{"formula": "W2MoS6", "sg": "P3m1, trigonal", "case": "temperature: 300", "xc": "r2SCAN+rVV10", "directionally averaged lattice thermal conductivity κ_l at 300 K for a monoisotopic composition (Peierls–Boltzmann equation, r2SCAN) [W/(m·K)]": 134.80, "four-phonon (4ph) share of scattering among the phonons responsible for heat transport at 300 K from the Peierls–Boltzmann equation in r2SCAN [%]": 3.9, "r2SCAN BTE mean free path Λ_50 at 50% thermal conductivity accumulation at 300 K [nm]": 297.5}
{"formula": "In4S3", "sg": "Pnnm, orthorhombic", "case": "temperature: 300", "xc": "r2SCAN meta-GGA", "directionally averaged lattice thermal conductivity κ_l at 300 K for a monoisotopic composition (Peierls–Boltzmann equation, r2SCAN) [W/(m·K)]": 0.70, "four-phonon (4ph) share of scattering among the phonons responsible for heat transport at 300 K from the Peierls–Boltzmann equation in r2SCAN [%]": 20.5, "r2SCAN BTE mean free path Λ_50 at 50% thermal conductivity accumulation at 300 K [nm]": 8.6}
{"formula": "SmHfZr4GeNbO16", "sg": "P2221, orthorhombic", "case": "temperature: 300", "xc": "r2SCAN meta-GGA", "directionally averaged lattice thermal conductivity κ_l at 300 K for a monoisotopic composition (Peierls–Boltzmann equation, r2SCAN) [W/(m·K)]": 1.55, "four-phonon (4ph) share of scattering among the phonons responsible for heat transport at 300 K from the Peierls–Boltzmann equation in r2SCAN [%]": 13.1, "r2SCAN BTE mean free path Λ_50 at 50% thermal conductivity accumulation at 300 K [nm]": 2.4}
{"formula": "ZnSi7P2", "sg": "P-4m2, tetragonal", "case": "temperature: 300, grain: 20", "xc": "r2SCAN meta-GGA", "directionally averaged lattice thermal conductivity κ_l at 300 K for a monoisotopic composition (Peierls–Boltzmann equation, r2SCAN) [W/(m·K)]": 37.60, "four-phonon (4ph) share of scattering among the phonons responsible for heat transport at 300 K from the Peierls–Boltzmann equation in r2SCAN [%]": 5.6, "r2SCAN BTE mean free path Λ_50 at 50% thermal conductivity accumulation at 300 K [nm]": 129.3}
{"formula": "SmEr9Bi2Pt2Sn7Ge3O42", "sg": "P-3m1, trigonal", "case": "temperature: 300", "xc": "r2SCAN meta-GGA", "directionally averaged lattice thermal conductivity κ_l at 300 K for a monoisotopic composition (Peierls–Boltzmann equation, r2SCAN) [W/(m·K)]": 2.39, "four-phonon (4ph) share of scattering among the phonons responsible for heat transport at 300 K from the Peierls–Boltzmann equation in r2SCAN [%]": 14.3, "r2SCAN BTE mean free path Λ_50 at 50% thermal conductivity accumulation at 300 K [nm]": 36.4}
{"formula": "lutetium pyrosilicate", "sg": "P41212, tetragonal", "case": "temperature: 300", "xc": "r2SCAN meta-GGA", "directionally averaged lattice thermal conductivity κ_l at 300 K for a monoisotopic composition (Peierls–Boltzmann equation, r2SCAN) [W/(m·K)]": 6.63, "four-phonon (4ph) share of scattering among the phonons responsible for heat transport at 300 K from the Peierls–Boltzmann equation in r2SCAN [%]": 3.7, "r2SCAN BTE mean free path Λ_50 at 50% thermal conductivity accumulation at 300 K [nm]": 62.1}
{"formula": "yttrium oxyfluoride", "sg": "P-4, tetragonal", "case": "temperature: 300", "xc": "r2SCAN meta-GGA", "directionally averaged lattice thermal conductivity κ_l at 300 K for a monoisotopic composition (Peierls–Boltzmann equation, r2SCAN) [W/(m·K)]": 1.83, "four-phonon (4ph) share of scattering among the phonons responsible for heat transport at 300 K from the Peierls–Boltzmann equation in r2SCAN [%]": 13.6, "r2SCAN BTE mean free path Λ_50 at 50% thermal conductivity accumulation at 300 K [nm]": 8.9}
{"formula": "WMo3Se8", "sg": "P63/mmc, hexagonal", "case": "temperature: 300", "xc": "r2SCAN+rVV10", "directionally averaged lattice thermal conductivity κ_l at 300 K for a monoisotopic composition (Peierls–Boltzmann equation, r2SCAN) [W/(m·K)]": 28.85, "four-phonon (4ph) share of scattering among the phonons responsible for heat transport at 300 K from the Peierls–Boltzmann equation in r2SCAN [%]": 1.4, "r2SCAN BTE mean free path Λ_50 at 50% thermal conductivity accumulation at 300 K [nm]": 170.3}
{"formula": "tungsten sulfoselenide", "sg": "P-6m2, hexagonal", "case": "temperature: 300", "xc": "r2SCAN+rVV10", "directionally averaged lattice thermal conductivity κ_l at 300 K for a monoisotopic composition (Peierls–Boltzmann equation, r2SCAN) [W/(m·K)]": 96.62, "four-phonon (4ph) share of scattering among the phonons responsible for heat transport at 300 K from the Peierls–Boltzmann equation in r2SCAN [%]": 4.0, "r2SCAN BTE mean free path Λ_50 at 50% thermal conductivity accumulation at 300 K [nm]": 299.1}
{"formula": "K2GaAlO4", "sg": "Pbca, orthorhombic", "case": "temperature: 300", "xc": "r2SCAN meta-GGA", "directionally averaged lattice thermal conductivity κ_l at 300 K for a monoisotopic composition (Peierls–Boltzmann equation, r2SCAN) [W/(m·K)]": 1.47, "four-phonon (4ph) share of scattering among the phonons responsible for heat transport at 300 K from the Peierls–Boltzmann equation in r2SCAN [%]": 23.5, "r2SCAN BTE mean free path Λ_50 at 50% thermal conductivity accumulation at 300 K [nm]": 3.5}